Calculated properties

| Formula | Symmetry | Theory | Result | expt. |
|---|---|---|---|---|
| Sr2Nb2O5N | P4/mmm, No. 123 | r2SCAN meta-GGA | states at the Fermi level 0.19 per eV per atom | - |
| ZnSiO3 ilmenite | - | r2SCAN meta-GGA | formation energy -2.38 eV per atom | ZnSiO3 (orthorhombic, Pbca): formation enthalpy -1232 kJ/mol |